Computed values

At the PET-OMAD-S (machine-learned potential) level, potassium lanthanum sulfide (KLaS2) (R-3m, #166) (ε_biax = +1.5% in the (0001) plane) shows a strain energy of 2.749 meV/atom and an average in-plane normal stress (+ tensile, − compressive) of 1.023 GPa. At the PET-OMAD-S (machine-learned potential) level, HgCdSSe (P3m1, #156) shows a frequency of the lowest Γ-point optical mode (negative values denote imaginary frequencies) of 26.63 cm-1. At the PBEsol level, Sn2Cu3Ni3 (P-6m2, #187) shows an elastic constant C33 of 271.1 GPa, an elastic constant C44 of 60.31 GPa, a Poisson's ratio νH in the Hill approximation of 0.340, a longitudinal acoustic velocity (polycrystalline average) of 4.967 km/s, a polycrystalline shear wave velocity of 2.447 km/s and a θD^el of 347.5 K. At the PBE+D3 level, cubic boron nitride (biaxially strained by +3% in the (110) plane, cell otherwise fixed) shows a directionally averaged hole effective mass (harmonic mean) of 0.547 m_e, a strain energy of 31.53 meV/atom and an average in-plane normal stress (+ tensile, − compressive) of 27.21 GPa. According to PBEsol, MoTiN (I-4m2, #119) has a density of electronic states g(E) within roughly 0.2 eV on either side of the Fermi level of 0.545 states/eV per atom, a G_VRH of 120.7 GPa, a Young's modulus (Voigt–Reuss–Hill average) of 309.7 GPa, an elastic constant C11 of 508.5 GPa, an elastic constant C12 of 144.9 GPa and an elastic constant C13 of 154.8 GPa. At the PET-OMat-S (machine-learned potential) level, half-Heusler NiScSb (biaxially strained by +1% in the (111) plane, cell otherwise fixed) shows a strain energy of 2.761 meV/atom and an average in-plane normal stress (+ tensile, − compressive) of 2.196 GPa. According to PBEsol, Ru2TaTi (P4/mmm, #123) has an elastic constant C13 of 218.8 GPa, an elastic constant C33 of 323.2 GPa, an elastic constant C44 of 93.88 GPa, an intraband plasma frequency ωp (isotropic average) of 4.803 eV, a free-carrier plasma energy in the ab plane of 4.711 eV and a c-axis Drude plasma frequency of 4.981 eV. According to LDA, fluorite-type lanthanum dihydride (Fm-3m, #225) (biaxially strained by +3% in the (001) plane, cell otherwise fixed) has a density of electronic states g(E) within roughly 0.2 eV on either side of the Fermi level of 0.333 states/eV per atom, a mean Fermi velocity ⟨vF⟩ of 4.899 10⁵ m/s, a strain energy of 11.41 meV/atom and an average in-plane normal stress (+ tensile, − compressive) of 4.106 GPa.